Computed values

HSE06 on r²SCAN geometries run on amorphous In-Ga oxide (In:Ga = 1:2), O atom (bonded to 1 In and 2 Ga; 3.93 Å from the defect) at an O vacancy holding one H (charge -1; as H on metal; the missing O was bonded to 2 In and 1 Ga; nearest metals In at 1.9 Å, In at 1.9 Å, Ga at 1.9 Å, In at 3.3 Å and Ga at 3.5 Å) (remark: such values missed their lab check; a learned potential made the glass; metals trap two of the electrons, and in HSE06 such forms are almost never as stable as charge +1) finished: ¹⁷O quadrupole coupling constant (C_Q) = 4.80 MHz
ωB97M-V/C-PCM//B3LYP-D4 run on aqueous SiF3-N(CH3)2 + HF2⁻ reaction (Si–N cleavage, SiCN cluster model), 3 further explicit waters, etchant at 1 mol/L, associative path (remark: this method missed its lab check) finished: Gibbs free energy of the third intermediate (adduct) relative to the separated reactants at 25 °C = -103.9 kJ mol⁻¹, ΔG‡ of TS4 (Si–N bond scission) measured from the separated reactants at 25 °C = -53.1 kJ mol⁻¹, Gibbs free energy of the product complex relative to the separated reactants at 25 °C = -121.1 kJ mol⁻¹
HSE06 run on θ-alumina, v_O–Hf_Al pair, charge 0, spin 1/2, on the Al site with 6 O at a mean 1.93 Å and the O site with 3 Al at a mean 1.79 Å, about Cs symmetry, nucleus: O with 2 Al at 1.75 to 1.89 Å and 1 Hf at 2.07 Å, 2.07 Å from the atom with the most spin, mean of 2 alike (remark: the sign means little, as η is near 1) finished: ¹⁷O NQCC = -2.35 MHz, quadrupolar asymmetry parameter ηQ = 0.92
PBEsol ΔSCF on HSE06 geometries run on SiO2 on Si0.75Ge0.25(110) strained to Si, O atom (bonded to 1 Si at 1.60 Å and 1 P at 1.60 Å with an angle of 148°; bonded to the added P; 3.0 Å into the amorphous SiO2 from the interface) at a Si dangling bond (backed by three O) with P in place of the Si (charge 0; 4.3 Å into the amorphous SiO2 from the interface) in a stack (remark: atoms' shifts narrowly missed their lab check; one small model of the interface) finished: O 1s BE shift vs. the same atom without the defect = 0.02 eV, O 1s core-level shift in the initial-state approximation, with respect to the same atom in the absence of the defect = 0.23 eV, final-state term of ΔEB(O 1s) relative to the same atom in the defect-free model = -0.21 eV
PBEsol run on rhenium cluster (n = 4) on a monolayer MoTe2 support, lowest form found, unreacted with the surface (remark: the same calculation in r2SCAN+rVV10 missed its lab check; rests on an intact structure that is metastable against reacting with the surface) finished: E_f/atom, referenced to the bulk metal = 3.77 eV, per-atom atomization energy of the supported cluster, to free atoms and the bare surface = 5.02 eV, fragmentation energy into adsorbed clusters of 2 and 2 atoms = 5.55 eV
optB86b-vdW on r²SCAN geometries run on tantalum nitride (P-62m), W interstitial migration (remark: not checked against measurements) finished: barrier to migration parallel to the (001) plane = 2.11 eV, activation energy for migration in three dimensions = 2.39 eV
PBEsol run on α-cristobalite SiO2(101) with 4.9 single silanols per nm², band of the bend of OH bonded to Hf (mixed with the torsion of OH bonded to Hf; one mode per cell) at the reacting site after the step O-HfBr3* + H2O → O-HfBr2(OH)* + HBr (earlier: HfBr4 binds at O-H and loses Br as HBr), 1.6 nm² cell (remark: not checked against measurements; the product may have lower forms; less sure, as it couples to atoms that were held; rough, from few k-points) finished: IIR per cell (in-plane, x + y) = 19 km/mol
r2SCAN run on monoclinic hafnium oxide (P2_1/c), H_i–W_Hf pair, net spin 2 μB at charge -1 and 1 μB at charge -2, in a metastable form at charge -1 (remark: the host also self-traps holes; such values missed their lab check) finished: luminescence band width at 0 K for capture of a hole by the defect with charge -2 = 0.49 eV